DFT results

first intermediate of Si-N bond cleavage by H3PO4 in the silicon nitride cluster model Si(NH2)(OH)2-N(SiH3)2 in water, 3 further explicit waters, etchant at 1 mol/L, associative path; at this point: adduct
functional: B3LYP-D4/C-PCM
Si-N distance (bond to the leaving group): 1.749 Å

fifth transition state in the aqueous cleavage of the Si-N bond of Si(NH2)3-N(SiH3)2 (a cluster model of silicon nitride) by HF with H3O⁺, 3 further explicit waters, etchant at 1 mol/L, its parts already together, associative path; at this point: 2 H transfers
functional: B3LYP-D4/C-PCM
Si-N distance (bond to the leaving group): 1.981 Å
magnitude of the imaginary frequency: 899 cm-1

first intermediate in the aqueous cleavage of the Si-N bond of Si(NH2)3-NHSiH3 (a cluster model of silicon nitride) by HF2⁻ with NH4⁺, 3 further explicit waters, etchant at 1 mol/L, its parts already together, associative path; at this point: adduct
functional: B3LYP-D4/C-PCM
Si-N distance (bond to the leaving group): 1.740 Å
Si-F distance (new bond): 1.734 Å
angle between the new bond and the bond to the leaving group: 90 degrees

third transition state of HF2⁻ attack on the silicon nitride model cluster Si(NH2)2F-NHSiH3 in aqueous solution (Si–N cleavage pathway), 1 further explicit water, etchant at 1 mol/L, associative path; at this point: Si-F forms
functional: B3LYP-D4/C-PCM
Si-N distance (bond to the leaving group): 1.766 Å
magnitude of the imaginary frequency: 163 cm-1
Si-F distance (forming bond): 2.372 Å
angle between the forming bond and the bond to the leaving group: 167 degrees

third intermediate in the aqueous cleavage of the Si-N bond of Si(NH2)2F-NHSiH3 (a cluster model of silicon nitride) by HF2⁻, 3 further explicit waters, etchant at 1 mol/L, associative path; at this point: adduct
functional: B3LYP-D4/C-PCM
Si-N distance (bond to the leaving group): 1.966 Å

first transition state in the aqueous cleavage of the Si-N bond of Si(NH2)3-N(SiH3)2 (a cluster model of silicon nitride) by water, 3 further explicit waters, in pure water, associative path; at this point: Si-O forms
functional: B3LYP-D4/C-PCM
Si-N distance (bond to the leaving group): 1.754 Å
magnitude of the imaginary frequency: 115 cm-1
Si-O distance (forming bond): 2.650 Å
angle between the forming bond and the bond to the leaving group: 174 degrees

the gas-phase silylation SiH(N(CH3)2)3 + SiH4 → CH3N(CH3)SiH(SiH3)N(CH3)CH3 + HN(CH3)2
functional: ωB97X-D3(BJ)
Si-N distance (reacting bond in the first reactant): 1.72 Å
Si-N Mayer bond order (reacting bond in the first reactant): 1.14
Hirshfeld charge on the Si in the first reactant: 0.41 e
H-Si distance (reacting bond in the second reactant): 1.48 Å
H-Si Mayer bond order (reacting bond in the second reactant): 0.96

fifth intermediate in the aqueous cleavage of the Si-N bond of Si(NH2)2F-NHSiH3 (a cluster model of silicon nitride) by water (helped by NH4⁺), 3 further explicit waters, etchant at 1 mol/L, associative path; at this point: adduct
functional: B3LYP-D4/C-PCM
Si-N distance (bond to the leaving group): 1.814 Å

the second transition state in the aqueous cleavage of the Si-N bond of SiF3-NHSiH3 (a cluster model of silicon nitride) by H3PO4, 3 further explicit waters, etchant at 1 mol/L, associative path; at this point: H transfer
functional: B3LYP-D4/C-PCM
Si-N distance (bond to the leaving group): 1.786 Å
magnitude of the imaginary frequency: 752 cm-1

fourth transition state in the aqueous cleavage of the Si-N bond of Si(OH)3-NHSi(CH3)3 (a cluster model of SiCN) by F⁻, 3 further explicit waters, etchant at 1 mol/L, associative path; at this point: Si-N breaks
functional: B3LYP-D4/C-PCM
Si-N distance (bond to the leaving group): 2.317 Å
magnitude of the imaginary frequency: 136 cm-1

the first transition state in the aqueous cleavage of the Si-N bond of Si(NH2)2F-NHSiH3 (a cluster model of silicon nitride) by water, no further explicit waters, etchant at 1 mol/L, associative path; at this point: Si-O forms and H transfer
functional: B3LYP-D4/C-PCM
Si-N distance (bond to the leaving group): 1.712 Å
magnitude of the imaginary frequency: 1367 cm-1
Si-O distance (forming bond): 2.169 Å
angle between the forming bond and the bond to the leaving group: 84 degrees

the second transition state in the aqueous cleavage of the Si-N bond of Si(CH3)2(NH2)-NHSiH3 (a cluster model of SiCN) by HF with H3O⁺, 3 further explicit waters, etchant at 1 mol/L, its parts already together, associative path; at this point: H transfer
functional: B3LYP-D4/C-PCM
Si-N distance (bond to the leaving group): 1.818 Å
magnitude of the imaginary frequency: 798 cm-1